DFT results

DD-r2SCAN gives the lithium-scandium pair (LiGa–ScGa) in GaN (net spin 1 μB at charge -1 and 0 μB at charge -2) a transition level above valence band (-1/-2) of 1.42 eV and a transition level below conduction band (-1/-2) of 2.27 eV.
HISS gives the carbon-vacancy pair (CO–VO) in monoclinic HfO2 (on the O site with 4 Hf neighbours at a mean 2.20 Å and the O site with 4 Hf neighbours at a mean 2.20 Å, net spin 1 μB at charge -1 and 0 μB at charge -2, in a metastable form at charge -1) (remark: this method missed its lab check) a transition level above valence band (-1/-2) of 5.05 eV and a transition level below conduction band (-1/-2) of 1.52 eV.
hybrid DFT (HSE06) predicts that Ge on Zr's site next to Nb on Zr's site in monoclinic ZrO2 (P21/c) (in its lowest form at each charge) (remark: its two charges lie on unlike sites or axes; not checked against measurements) has a transition level above valence band (+1/-1) of 3.68 eV, a pressure coefficient of the transition level's height above the valence band (+1/-1) of 36 meV/GPa and a pressure coefficient of the transition level's depth below the conduction band (+1/-1) of -39 meV/GPa.
DFT (r2SCAN) predicts that the sulfur-vacancy pair (SC–VC) in 4H-SiC (No. 186) (on the hexagonal site of C and the quasi-cubic site of C, net spin 1 μB at charge +3 and 0 μB at charge +2) (remark: the pair isn't bound at some charges; this method missed its lab check) has a transition level above valence band (+3/+2) of 0.26 eV and a transition level below conduction band (+3/+2) of 2.35 eV.
DD-r2SCAN predicts that the aluminum-nitrogen pair (AlSi–NO) in low quartz (SiO2) (in its lowest form at each charge) (remark: the pair may not be bound; not checked against measurements) has a transition level above valence band (0/-1) of 4.93 eV, a pressure coefficient of the transition level's height above the valence band (0/-1) of -14 meV/GPa and a pressure coefficient of the transition level's depth below the conduction band (0/-1) of 143 meV/GPa.
hybrid DFT (HSE06) gives Ge on Al's site in rhombohedral LaAlO3 (R-3c) (remark: r2SCAN misplaces the host's 4f levels; a lower state may be missing; a charge may not be stable; the host's gap may be too narrow; this method missed its lab check) a transition level above valence band (+1/-1) of 5.42 eV and a transition level below conduction band (+1/-1) of 0.05 eV.